Formula	Symmetry	Functional	Result
Ni-Cu-Be compound NiCuBe2	No. 123	r2SCAN	RMS Fermi velocity v_F,rms 7.53 10⁵ m/s
bismuth niobium sulfide BiNbS2	No. 194	PBEsol	computed E_gap 0.00 eV
thallium fluoride TlF	No. 57	G₀W₀@r²SCAN (with r²SCAN's spin-orbit coupling added)	computed spin-orbit-corrected G0W0 minimum direct gap 4.66 eV; computed difference between the direct and fundamental band gaps (G0W0+SOC) 0.06 eV
Hg2Si2O5	No. 5	r2SCAN	cell volume per atom 16.7 Å^3/atom